Computed values

With r²SCAN, we obtain for an O atom (bonded to 3 In and 1 Zn; 3.77 Å from the defect) at an O vacancy holding one H (charge -1; as H on metal; the missing O was bonded to 2 In and 2 Zn; nearest metals In at 2.0 Å, Zn at 2.0 Å, In at 2.5 Å, Zn at 2.8 Å and Ga at 3.6 Å) in amorphous InGaZnO4 (remark: not checked against measurements; a learned potential made the glass; it may ionize in a larger cell; metals trap two of the electrons, and in HSE06 such forms are almost never as stable as charge +1; without the cell's charged background, about 0.2 eV higher per unit of positive charge; with the core hole its sign may differ) an initial-state contribution to the O 1s binding energy shift from the average over O atoms in the defect-free film of 0.13 eV and an O 1s binding energy shift in the initial-state approximation, relative to the same atom without the defect of 0.02 eV.